Simulation summary

| Crystal | System | Method | Remark | Result |
|---|---|---|---|---|
| the gas-phase oxidative addition Ir(EtCp) + SiHCl3 → IrH(SiCl3)(EtCp) | - | ωB97X-D3(BJ) | an atom bridges the metal and another atom in the product | Si···H distance for the cleaved bond in the product 2.47 Å; BO_Mayer(Si–H) of the broken bond in the product 0.10; new Ir–Si bond length in the product 2.22 Å; product Mayer bond order for the newly created Ir–Si bond 1.09; new Ir–H bond length in the product 1.60 Å; product Mayer bond order for the newly created Ir–H bond 0.84 |
| oxidation of the Si–C bond in Si(OSiH3)(OH)2-CH3 (a cluster model of a low-k organosilicate dielectric) by aqueous H2SO5 | 3 additional explicit water molecules, 1 M preassociated etchant, stepwise oxidation | r2SCAN-D4/SMD//B3LYP-D4 | this method missed its lab check; the change with temperature is unreliable | log10 of the Eyring rate constant per bond (s⁻¹) at 80 °C and 1 M preassociated etchant -2.7; log10 of the Eyring rate constant per bond (s⁻¹) at 130 °C and 1 M preassociated etchant -2.0 |